[PBEsol ΔSCF on r2SCAN+rVV10 geometries] α-cristobalite SiO2(101) with 4.9 single silanols per nm², C atom (in C9H17HfN2O3; bonded to 3 H and N; one of 4 alike) of the adsorbed product of the step O-Hf(C5H5)(NMe2)2* + O3 → O-Hf(NMe2)2(C5H5O3)* (earlier: HfCp(NMe2)3 binds at O-H and loses NMe2 as HNMe2), coverage 0.61 per nm² (remark: its lab check passed, but had no case like this; the product may have lower forms): core-level C 1s binding energy (from the vacuum level of the adsorbate-free surface, calibrated to one measured line) = 291.01 eV